r2SCAN-D4//ωB97X-D3(BJ) predicts that dissociative attachment (e + LuF → Lu + F⁻, gas phase) (remark: not checked against measurements; includes a large, rough spin-orbit shift; an atom's spin-orbit lowering may be too small) has a thermodynamic threshold (T = 0 K) of 3.93 eV. binary-encounter-Bethe (BEB) theory on Hartree-Fock orbitals with an ωB97M-V threshold predicts that gaseous RuOCl2 (name: dichlorooxoruthenium) (remark: not checked against measurements; Hartree-Fock's electronic state may differ from DFT's; a ground state's spin is unsure) has a 12 eV total electron ionisation (EI) cross-section of 0.120 Å², a 15 eV total electron ionisation (EI) cross-section of 1.09 Å², a 20 eV total electron ionisation (EI) cross-section of 3.53 Å², a 30 eV total electron ionisation (EI) cross-section of 7.10 Å², a 50 eV total electron ionisation (EI) cross-section of 10.2 Å² and a 70 eV total electron ionisation (EI) cross-section of 11.0 Å². ωB97M-V/SMD//B3LYP-D4 predicts that HF₂⁻-mediated Zr–O bond breaking with NH₄⁺ participation in the ZrO₂ model compound Zr(OH)₃-OZr(OH)₃ in water (3 extra explicit H2O, [preassociated etchant] = 1 M, via initial coordination of the entering group to the metal) (remark: this method missed its lab check; rough, as its top isn't a saddle; the metal has fewer neighbors than in many solids, so may react far more easily than its film; the metal may hold too few waters; ωB97M-V's barriers on metals are below measured ones; forms with a further bridge, which can be much lower, were left out) has a gas-phase electronic contribution to ΔG‡ at 25 °C of 96.4 kJ/mol, an implicit-solvent correction to the activation free energy at 25 °C of -40.5 kJ/mol, a ZPE part of the Gibbs barrier (25 °C) of -0.1 kJ/mol, a thermal enthalpy contribution to the Gibbs free energy of activation at 25 °C of 0.7 kJ/mol and an entropy correction (-TΔS) to the Gibbs activation energy at 25 °C of -2.9 kJ/mol. ωB97X-D3(BJ) predicts that the gas-phase addition MoO2F2 + CH3OH → MoO(CH3O)(OH)F2 has an activation entropy ΔS‡ at 298 K and 1 bar for the singlet pathway from isolated reactants of -163.9 J/(mol K) and a change in zero-point energy on going from the free reactants to the singlet transition state of -5.4 kJ/mol. detailed balance with unit sticking on rev-vdW-DF2 predicts that adsorbed SiI₃CH₃ on silicon-terminated MoSi₂(101̄1) (hexagonal polymorph) (remark: this method missed its lab check on binding energies) has a log10(k_des/s⁻¹) at 200 °C of 10.5, a log10(k_des/s⁻¹) at 300 °C of 11.6 and a log10(k_des/s⁻¹) at 400 °C of 12.4. DFT-r2SCAN predicts that an In atom (bonded to 5 O; to 6 O without the defect; 3.55 Å from the defect) at interstitial H (charge +1; as a hydroxyl; nearest metals In at 2.4 Å, In at 2.7 Å, In at 2.8 Å, In at 2.9 Å and In at 3.3 Å) in amorphous oxide of In and Zn in the atomic ratio 2:1 (remark: such values missed their lab check, which had only other elements; a learned potential made the glass) has a nuclear quadrupole interaction constant C_Q(¹¹⁵In) of -222 MHz and an EFG asymmetry parameter η of 0.70. transition-state theory on RPBE-D3(0) on r2SCAN+rVV10 geometries gives one Ne atom on free-standing pristine monolayer 1H-MoSe2 (remark: not checked against measurements; rough, by a factor of ten or more; no tunnelling) a log10 of the permeation rate per pore in s⁻¹ from the gas at 1 bar and 25 °C of -117.6 and a log10 of the permeation rate per pore in s⁻¹ from the gas at 1 bar and 400 °C of -48.7. scalar-relativistic PBE0 gives the H + Ge system (two neutral atoms in free space) (lowest state found, E(AB) − E(A) − E(B)) (remark: not checked against measurements) an energy relative to the separated atoms at R = 0.05 Å of 6268.6 eV, an energy relative to the separated atoms at R = 0.07 Å of 3936.4 eV, an energy relative to the separated atoms at R = 0.1 Å of 2314.4 eV, an energy relative to the separated atoms at R = 0.125 Å of 1621.0 eV, an energy relative to the separated atoms at R = 0.15 Å of 1187.0 eV and an energy relative to the separated atoms at R = 0.2 Å of 685.4 eV. r2SCAN with HSE06 band edges predicts that a Sn atom occupying a Ge lattice site in zinc-blende Ge₀.₅Si₀.₅ (Δμ_i = 0 for all elements, relative to the elemental phases) (remark: not checked against measurements) has a formation energy with the Fermi level at midgap of 0.56 eV and a stable charge state q at midgap E_F of 0.00 e. r2SCAN-D4/SMD//B3LYP-D4 gives the oxidation by H₂O₂ in water of the Si–Ge bond in SiGe under native oxide (modeled as a Si(OSiH₃)(GeH₃)₂-GeH₃ cluster) (multistep oxidation in 1 M etchant with 3 extra explicit solvent waters) (remark: this method missed its lab check; in ωB97M-V/SMD it lies below a neighboring minimum, so is no barrier from that side) a relative Gibbs free energy of TS1 (Si-O bond forming and 2 H transfers, 25 °C, separated reactants set to zero) of 66.6 kJ/mol. one-shot HSE06 on r2SCAN+rVV10 orbitals and geometries gives an unsupported (111) nanosheet comprising 2 cationic layers of orthorhombic Pca21-ZrO₂ (c as the polar axis, unpassivated) (remark: this method missed its lab check; the k-mesh can miss a band edge) an ionisation potential from the bulk valence band maximum at the positively polarised face of 7.83 eV and an ionisation energy from the bulk band edge (polarisation's negative face) of 8.18 eV. transition-state theory on rev-vdW-DF2//r2SCAN+rVV10 gives the reaction Ru(tmm)(CO)3 → C7H5O3Ru* + H* (by C-H scission; Ru(tmm)(CO)3 = tricarbonyl(trimethylenemethane)ruthenium) at a full inhibitor layer of acetic acid (bound by AcOH → C2H3O2* + ½ H2; 7.6 per nm²), less one molecule per cell, on Ru(0001) (clean surface) (10 Pa gas pressure, 1.57 nm² cell) (remark: not checked against measurements; with estimated vibrations) an E_a(from adsorbed state, 250 °C) in the Arrhenius rate law of 2.00 eV, a lg(k/s⁻¹) for the reaction starting from the adsorbed state, 250 °C of -6.8, a base-10 logarithm of the reverse rate coefficient in s⁻¹ at 250 °C of 8.9 and a decadic logarithm of the reaction probability per incident molecule at 250 °C of -22.4. DD-r2SCAN gives a Si vacancy in sinoite (disilicon dinitride oxide) (N↑ − N↓ equivalent to 0 μB at q = -2 and 1 μB at q = -3, higher-lying local minimum at q = -3) (remark: a lower electronic state was found; the carrier changes its orbital on the way; one vibration describes it poorly; from an extrapolated curve; such barriers missed their lab check, and real ones can be far lower) a classical electron capture barrier at charge -2 from the configuration coordinate diagram of 0.03 eV. DFT-PBEsol predicts that monoclinic (P21/c) HfO2 with Y on 12.5% of the cation sites and compensating vacancies on 3.12% of the O sites, with the dopants clustered on neighbouring sites (Hf₂₈Y₄O₆₂ cell at its equilibrium lattice parameters) (remark: not checked against measurements) has an average high-frequency dielectric constant ε_∞ of 4.79. a collision-limit estimate on r2SCAN-D4//PBE0-D3(BJ) gives the gas-phase reaction AuMe(SMe2) → AuMe + Me2S (remark: not checked against measurements) a log10(k∞,max/s⁻¹) at 200 °C of 1.9, a log10(k∞,max/s⁻¹) at 300 °C of 4.6 and a log10(k∞,max/s⁻¹) at 400 °C of 6.4. DFT-r2SCAN predicts that a W atom occupying a Hf lattice site neighboring a Zr vacancy in monoclinic ordered Hf₀.₅Zr₀.₅O₂ in Pc, No. 7 (defect with net charge -2 in the polar orthorhombic polymorph, (001) planes occupied alternately by hafnium and zirconium) has a Bader atomic charge at a single Zr site (distance to defect centre: 3.1 Å) of 2.66 e, a Bader atomic charge at a single O site (distance to defect centre: 3.1 Å) of -1.32 e, a Bader atomic charge at a single O site (distance to defect centre: 3.2 Å) of -1.28 e, a Bader charge of one O atom 3.6 Å from the defect center (lower value of the 2 types at that distance) of -1.31 e, a Bader charge of one O atom 3.6 Å from the defect center (higher value of the 2 types at that distance) of -1.24 e and a Bader atomic charge at a single O site (distance to defect centre: 3.7 Å) of -1.26 e.